{"formula": "Li2CdZnP2", "sg": "R3m, #160", "case": "neutral Zn-site vacancy, pure-element reservoirs, 24-atom supercell", "xc": "PET-OMat-S (machine-learned potential)", "formation energy [eV]": 2.36}
{"formula": "Sn2GeSiO8", "sg": "C2", "case": "neutral Li interstitial, 24-atom cell, from the pure elements", "xc": "SevenNet-l3i5 (machine-learned potential)", "formation energy [eV]": -2.57}
{"formula": "GaCCl", "sg": "P-3m1, #164", "case": "neutral Cl antisite on the C site, pure-element reservoirs, 24-atom supercell", "xc": "PET-MAD-S 1.6 (machine-learned potential)", "remark": "doubtful: it includes the strain energy of another functional's geometry", "formation energy [eV]": 0.95}
{"formula": "A15 triniobium germanide", "case": "neutral Ge-site vacancy, germanium-rich, 32 atoms/cell", "xc": "GGA-PBE", "formation energy [eV]": 4.35}
{"formula": "ZrTiH4", "sg": "C2/m, #12", "case": "neutral C interstitial, pure-element reservoirs, 24-atom supercell", "xc": "WC", "remark": "doubtful: it includes the strain energy of another functional's geometry", "formation energy [eV]": 1.40}
{"formula": "Sb4Se3Te3", "sg": "P-1, #2", "case": "neutral Sb-site vacancy (next to 4 Se and 2 Te), pure-element reservoirs, 30-atom supercell", "xc": "PET-MAD-S 1.6 (machine-learned potential)", "remark": "doubtful: it includes the strain energy of another functional's geometry", "formation energy [eV]": 0.63}
{"formula": "PtPdSe4", "sg": "P21/c", "case": "neutral Pd-on-Pt antisite, 24-atom cell, from the pure elements", "xc": "PET-MAD-S 1.6 (machine-learned potential)", "formation energy [eV]": 0.00}
{"formula": "CuPt-ordered Ga2AsSb", "case": "neutral As-site vacancy, pure-element reservoirs, 28-atom supercell", "xc": "PET-MAD-S 1.6 (machine-learned potential)", "formation energy [eV]": 3.01}
{"formula": "zinc metasilicate", "sg": "Cm, #8", "case": "neutral O-site vacancy (site 1 of 6), pure-element reservoirs, 40-atom supercell", "xc": "r²SCAN", "remark": "doubtful: it relaxed to a cell whose proportions differ from the given one's by over 8%", "formation energy [eV]": 5.78}
{"formula": "Y3Ti3Al2C2", "sg": "P4mm", "case": "neutral Al vacancy (8-fold site), 30-atom cell, from the pure elements", "xc": "GGA-PBE", "formation energy [eV]": 3.03}
{"formula": "Nb5Se4", "sg": "I4/m, #87", "case": "neutral Nb-site vacancy (12-fold site), niobium-rich, 27 atoms/cell", "xc": "optB88-vdW", "remark": "doubtful: it includes the strain energy of another functional's geometry", "formation energy [eV]": 1.34}
{"formula": "Pb6SiO8", "sg": "P63mc, #186", "case": "neutral Li interstitial, pure-element reservoirs, 30-atom supercell", "xc": "r²SCAN", "remark": "doubtful: it includes the strain energy of another functional's geometry", "formation energy [eV]": -1.04}